Simulation summary

Formula	Symmetry	Case	Method	Nearest-neighbor distance averaged over all atoms [Å]	z_max − z_min of the slab's atomic positions [Å]	Minimum atomic pair distance r_min [Å]
neptunium selenide Np2Se5	#137	(0 0 1) surface, t_film = 5.2 Å	DFT-PBEsol	2.689	3.312	2.583